First-principles data

ordered Hf0.4Zr0.6N (C2/m), neutral missing Hf atom, 30-atom supercell, referenced to the pure elements / r²SCAN+SOC (remark: doubtful: it includes the strain energy of another functional's geometry) / formation energy 2.03 eV
hexagonal hafnium diboride, neutral interstitial H, 24-atom simulation cell, Hf-rich chemical potentials / PBE (remark: doubtful: it includes the strain energy of another functional's geometry) / formation energy 1.90 eV
NbWAl10 (P312), neutral missing Al atom (site 3 of 5), 36-atom supercell, referenced to the pure elements / LDA (remark: doubtful: it includes the strain energy of another functional's geometry) / formation energy 2.33 eV
ordered AlP0.6Sb0.4 (R3m), neutral missing Sb atom (site 1 of 2), 40-atom supercell, referenced to the pure elements / MACE-MPA-0 (machine-learned potential) / formation energy 2.10 eV
2H-aluminum phosphide, neutral missing Al atom, 36-atom simulation cell, Al-rich chemical potentials / MACE-MPA-0+D3(BJ) (machine-learned potential) / formation energy 4.00 eV
Fe6PtAu (P4/mmm), neutral Au-on-Fe antisite (next to 8 Fe and 4 Pt), 32-atom cell, from the pure elements / PET-OMat-S (machine-learned potential) / formation energy 0.25 eV
ordered ZnTe0.5Se0.25S0.25 (P-42m), neutral Te on the S site, 32-atom supercell, referenced to the pure elements / PBEsol / formation energy 0.64 eV
Ba3Al2TiO8 (Cm), neutral missing O atom (site 8 of 8), 28-atom supercell, referenced to the pure elements / RPBE (remark: doubtful: it includes the strain energy of another functional's geometry) / formation energy 5.33 eV